| Crystal | Space group | Method | Interband part of Im ε(ω) at a photon energy of 3 eV | Interband part of Im ε(ω) at a photon energy of 5 eV |
|---|---|---|---|---|
| L12 PtPd₃ | Pm3̄m | r2SCAN meta-GGA | 10 | 4.3 |